Computed values

At the rev-vdW-DF2 level, the TS for inward diffusion of B at Rh(111) (θ_B = 1.8 atoms/nm², between the lowest energy minima in the depth ranges 0–2.15 Å and 2.15–4.3 Å) shows a B height above the topmost atoms of the clean surface of -2.06 Å, a minimum B–Rh interatomic distance of 1.85 Å and a net Bader charge of B of 0.94 e.

At the LAK on r²SCAN geometries level, an O atom (neighbours Zn at 2.10 Å (which has 5 O), In at 2.14 Å (5 O), In at 2.17 Å (5 O), In at 2.19 Å (5 O); 3.12 Å from the defect) at an O vacancy (charge +1; the missing O was bonded to 2 In and 2 Zn; nearest metals In at 2.0 Å, Zn at 2.4 Å, In at 2.5 Å, Zn at 2.7 Å and Zn at 2.8 Å) in amorphous In-Zn oxide (In:Zn = 1:3) (remark: a learned potential made the glass; it may ionize in a larger cell; this form is never the stable one in HSE06) shows a s-projected atomic spin population (PAW sphere) of 0.004 electrons and a spin-up minus spin-down p occupancy of the atom's PAW sphere of 0.046 electrons.

According to HSE06, interstitial vanadium (V, which isn't a vacancy) in diamond cubic Si (space group Fd-3m) (charge 0, spin 5/2, about Td symmetry, nucleus: Si with 4 Si at 2.35 to 2.36 Å, 4.51 Å from the atom with the most spin, mean of 12 alike) (remark: the ground state is unsure) has an atomic spin population (Voronoi partitioning) of 0.011 electrons, a s-projected spin magnetization within the atom's PAW sphere of 0.002 electrons, a site-projected net spin of p character (PAW sphere) of -0.002 electrons and a d contribution to the site's PAW-sphere spin magnetisation of 0.002 electrons.

According to r²SCAN+rVV10, single Sn atom on free-standing graphene with a six-atom vacancy (one ring removed) whose 6 edge atoms are substituted by N (adsorbed state, relaxed) (remark: this method missed its lab check) has an atom–sheet distance, measured from the sheet's mid-plane of 0.00 Å.

According to ωB97M-V/SMD//B3LYP-D4 with 12 explicit outer waters, [MoF6]⁻(aq) (octahedrally coordinated, doublet spin state) has a net IAO charge on the outer-sphere waters of -0.11 e.

At the transition-state theory on PBEsol with r²SCAN+rVV10's prefactor level, a single Mo adatom on Ru(0001) under 1.5% of biaxial compression (remark: not checked against measurements) shows a hop frequency per pathway in the easiest direction at 25 °C of 420 s⁻¹, a hop frequency per pathway in the easiest direction at 100 °C of 40000 s⁻¹, a hop frequency per pathway in the easiest direction at 250 °C of 7.2e+06 s⁻¹ and a hop frequency per pathway in the easiest direction at 400 °C of 1.3e+08 s⁻¹.

According to transition-state theory on HSE06-D3(BJ)//r²SCAN+rVV10, the reaction O-H* + SiH2Me2 → O-SiHMe2* + H2 (first ligand exchange) on OH-functionalized amorphous SiO2 (4.1 groups/nm²) (cell area 1.45 nm²) (remark: r2SCAN+rVV10 missed its lab check on barriers; one patch of a glass that a learned potential made) has a log10 surface reaction rate constant (s⁻¹, from the adsorbed state, 300 °C) of -1.5 and a log10 surface reaction rate constant (s⁻¹, from the adsorbed state, 400 °C) of 0.5.

At the transition-state theory on HSE06-D3(BJ)//r²SCAN+rVV10 level, the reaction O-H* + Ru(tmm)(CO)3 → O-Ru(CO)3(tmm·H)* (Ru(tmm)(CO)3 = tricarbonyl(trimethylenemethane)ruthenium) at a full inhibitor layer of (dimethylamino)trimethylsilane (bound by SiMe3(NMe2) + H* → SiC3H9* + C2H7N; 2.7 per nm²), less one molecule per cell, on a-Al2O3 slab with 7.2 surface OH per nm² (surface cell area 1.11 nm², p = 10 Pa) (remark: not checked against measurements; one patch of a glass that a learned potential made; the slab has a lower form; with estimated vibrations) shows an Arrhenius activation energy referenced to the adsorbed state at 250 °C of 1.34 eV, a log10 of the forward rate constant from the adsorbed state (s⁻¹) at 250 °C of -0.6, a base-10 logarithm of the reverse rate coefficient in s⁻¹ at 250 °C of 3.4 and a log₁₀ of the forward reaction rate per surface site (s⁻¹) at 250 °C, back reaction ignored of -7.2.